Computed values

Sr$_{2}$Cd$_{4}$TlIn (space group R$\bar{3}$m, No. 166) | PET-OMAD-S (machine-learned potential) | volume: 25.7 Å³/atom
Pb$_{2}$ZrRuO$_{6}$ (space group P4/mmm, No. 123) | GGA-PBEsol | density of states within about 0.2 eV of the Fermi level: 0.350 states/eV per atom | spin polarisation near the Fermi level: -3.81 %
BaRuO$_{2}$S (space group P4/mmm, No. 123) | r²SCAN (remark: doubtful) | net moment: 0.50 μB/atom
IrO$_{2}$ (space group P4$_{2}$/mnm, No. 136), -4.5% uniaxial strain along [001] | revTPSS | density of states within about 0.2 eV of the Fermi level: 0.477 states/eV per atom
WVP$_{2}$I$_{2}$ (space group P$\bar{6}$m2, No. 187) | LDA | volume: 20.2 Å³/atom
ScB$_{7}$N$_{8}$ (space group Cm, No. 8), +1% uniaxial strain along [010] | PBE+D3(BJ) (remark: doubtful) | hole mass (harmonic mean over directions): 1.754 m_e
CdZnTe2 (space group Pmn21), +1% biaxial strain in the (001) plane | GGA-PBE | energy relative to the unstrained cell: 1.367 meV/atom | mean in-plane stress, positive in tension: 0.759 GPa
PtAu$_{3}$Bi$_{2}$Sn$_{2}$ (space group P3m1, No. 156), at 0.5 GPa | SevenNet-l3i5 (machine-learned potential) | volume: 24.3 Å³/atom
alpha-quartz SiO$_{2}$ | MS2 | computed band gap: 6.25 eV; vs measured: band gap = 9.0 eV (quartz, approximate)
PbTiO$_{3}$ (space group R3m, No. 160), +2% uniaxial strain along [0001] | PBEsol0 | computed smallest direct gap: 4.255 eV
ZnGe$_{3}$O$_{7}$ (space group C2, No. 5) | r²SCAN | density: 5.373 g/cm³ | mean distance to the nearest neighbour: 1.776 Å | lattice constant a: 6.598 Å | lattice constant b: 8.044 Å | lattice constant c: 4.750 Å | β of the conventional cell: 104.3 °
MgSn$_{3}$O$_{4}$ (space group P4mm, No. 99) | LAK (remark: doubtful: it includes the strain energy of another functional's geometry) | energy of formation: -1.72 eV/atom
CoAu$_{2}$Ag (space group Pmm2, No. 25), +1% biaxial strain in the (001) plane | EAM (force field) | energy relative to the unstrained cell: 1.731 meV/atom | mean in-plane stress, positive in tension: 1.777 GPa
ordered Cd$_{0.5}$Hg$_{0.5}$Br$_{2}$ (space group C2/m, No. 12) | PBE+D3(BJ) | bulk modulus: 19 GPa
ErScAuGa (space group F$\bar{4}$3m, No. 216) | PET-OMat-S (machine-learned potential) | volume: 21.3 Å³/atom
YIn$_{2}$GaAs$_{4}$ (space group Pmm2, No. 25) | GGA-PBE | volume: 23.2 Å³/atom
VNiSi (space group F$\bar{4}$3m, No. 216), on the lattice of TaNiSi | LDA | density of states within about 0.2 eV of the Fermi level: 1.433 states/eV per atom | mean Fermi velocity: 1.237 10⁵ m/s | spin polarisation near the Fermi level: 81.29 % | largest spin moment on one atom: 0.763 μB
Pt2Pd2GeSi3 (space group Pm) | PET-OMat-S (machine-learned potential) | shear modulus (Hill average): 55.90 GPa | Young's modulus (Hill average): 149.1 GPa
TiN, +5.4% shear strain between [110] and [001] | MEAM (force field) | energy relative to the unstrained cell: 12.98 meV/atom | shear stress: 7.989 GPa
Fe$_{4}$Co (space group R$\bar{3}$m, No. 166) | GGA-PBEsol (remark: doubtful) | lattice constant a: 2.405 Å | lattice constant c: 29.48 Å | density: 9.524 g/cm³ | mean distance to the nearest neighbour: 2.389 Å | shortest distance from Fe to its first shell of neighbours: 2.385 Å | longest distance from Fe to its first shell of neighbours: 2.422 Å
MnS (space group R-3m), +2.4% biaxial strain in the (0001) plane | GGA-PBEsol | strain normal to the (0001) plane: -2.211 %
BaPbZr$_{2}$O$_{6}$ (space group Amm2, No. 38), -1.2% biaxial strain in the (001) plane | PET-OMat-S (machine-learned potential) | volume: 15.0 Å³/atom
GeBiSbTe₄ (space group P2/m, No. 10) | PET-OMat-S (machine-learned potential) | bulk modulus: 34 GPa
rutile SnO$_{2}$ (space group P4$_{2}$/mnm, No. 136), +1.5% uniaxial strain along [001], other dimensions held | GLLB-SC | computed smallest direct gap: 2.344 eV; vs measured: SnO2 (P42/mnm): band gap = 3.5 eV (n-type electrode)